DFT results

According to r²SCAN, an O atom (bonded to 2 In and 2 Ga; 3.30 Å from the defect) at an O vacancy holding two H (charge +2; as one H on metal and a hydroxyl; the missing O was bonded to 1 In, 1 Ga and 2 Zn; nearest metals Ga at 1.8 Å, Zn at 2.1 Å, In at 2.3 Å, Zn at 2.5 Å and Zn at 3.3 Å) in amorphous InGaZnO4 (cooled at 270 K/ps) (remark: such values missed their lab check; a learned potential made the glass) has a quadrupole coupling C_Q of ¹⁷O of 2.59 MHz and a field-gradient asymmetry η of 0.70.